First-principles data

## ordered MoSe1.75S0.25 (R3m), two-dimensional crystal, 1L
LAK results
remark: doubtful
valence band maximum below the vacuum level: 5.49 eV